First-principles data

We ran r²SCAN+rVV10 on GeC2N2S2 (P-1) (on the lattice of SnC2N2S2) (remark: without LO-TO splitting) and found that its highest-frequency Γ mode without LO–TO splitting is 2139 cm-1.
When Zn3PI3 (Pm, No. 6) (uniaxially strained by -3.6% along [100], zero transverse strain) is calculated with r2SCAN meta-GGA, the softest optical mode frequency at q = 0 (negative if unstable) is 37.56 cm-1, the one-third of the trace of the high-frequency dielectric tensor is 5.500 and the directionally averaged long-wavelength refractive index is 2.345.
We ran r2SCAN meta-GGA on Pb6S3Se2Te (C2/m, No. 12) and found that its E_form is -0.6 eV/atom.
When BaY2Se3 (P-3m1) is calculated with DFT (PBEsol), the density of states N(E) averaged over approximately EF ± 0.2 eV is 0.413 states/eV per atom, the Hill shear modulus is 34.45 GPa, the Young's modulus (Voigt–Reuss–Hill average) is 88.36 GPa, the elastic stiffness constant C11 is 108.5 GPa, the elastic stiffness constant C12 is 34.32 GPa and the elastic stiffness constant C13 is 56.14 GPa.